{"formula": "α-cristobalite SiO2(101) with single silanols (one OH per surface Si) at 4.9 per nm²", "case": "reaction O-MoCl4* + BEt3 → O-MoEtCl3* + BEt2Cl (ligand swap with a co-reactant; following O-H* + MoCl5 → O-MoCl4* + HCl; the grafted Mo is bonded to one O of the surface), in-plane supercell area 1.63 nm²", "xc": "r2SCAN+rVV10", "remark": "not checked against measurements", "adsorption energy before reaction (negative if bound) [eV]": -0.43, "reaction energy (from the separated reactants to the separated products) [eV]": -0.18, "reaction energy (from the separated reactants to the adsorbed products, before desorption) [eV]": -0.39, "desorption energy of the gaseous product [eV]": 0.21}
{"formula": "Si(111), with one H on each top Si atom", "case": "etch step (*Si)SiHF2 + HF(g) → *SiH + SiHF3(g) (HF breaking the last Si-Si back bond), 1.15 nm² cell", "xc": "HSE06-D3(BJ)//r2SCAN+rVV10", "remark": "not checked against measurements", "adsorption energy before reaction (negative if bound) [eV]": -0.25, "reaction energy (from the separated reactants to the separated products) [eV]": -1.17, "reaction energy (from the separated reactants to the adsorbed products, before desorption) [eV]": -1.36, "desorption energy of the gaseous product [eV]": 0.19}
{"formula": "otherwise H-covered Si0.5Ge0.5(001)-2×1, strained to the lattice of Si (−2.0%)", "case": "reaction Ge2H6(g) → GeH3* + GeH3* (dissociative adsorption) at the two atoms of one dimer (bare Si and bare Si), 2.36 nm² cell", "xc": "rev-vdW-DF2//r2SCAN+rVV10", "remark": "not checked against measurements; one random arrangement of the alloy", "adsorption energy before reaction (negative if bound) [eV]": -0.48, "reaction energy (from the separated reactants to the product) [eV]": -2.37}
{"formula": "otherwise H-covered Ge(110)", "case": "reaction SbH3(g) → SbH2* + H* (dissociative adsorption) at two bonded surface atoms (bare Ge and bare Ge), 1.36 nm² cell", "xc": "HSE06-D3(BJ)//r2SCAN+rVV10 with a ωB97M-V cluster correction", "remark": "not checked against measurements", "adsorption energy before reaction (negative if bound) [eV]": -0.81, "reaction energy (from the separated reactants to the product) [eV]": -2.22}
{"formula": "a-HfO2 surface, no adsorbates", "case": "etch step CH3Cl(g) → CH3 (on 1 O) + Cl (on 1 Hf) (CH3Cl breaking its C-Cl bond), 1.19 nm² slab cell", "xc": "r2SCAN+rVV10", "remark": "not checked against measurements; one patch of a glass that a learned potential made", "adsorption energy before reaction (negative if bound) [eV]": -1.08, "reaction energy (from the separated reactants to the product) [eV]": -1.82}
{"formula": "H-passivated Si(001)-2×1, except at the reaction site, with a single Sb atom in the closest non-bonded top-layer site of the same type", "case": "reaction SiH2Cl2(g) → SiH2Cl* + Cl* (dissociative adsorption) at the two atoms of one dimer (bare Si and bare Si), no Sb–H bond, A = 2.36 nm²", "xc": "HSE06-D3(BJ)//r2SCAN+rVV10", "remark": "not checked against measurements", "adsorption energy before reaction (negative if bound) [eV]": -0.56, "reaction energy (from the separated reactants to the product) [eV]": -2.61}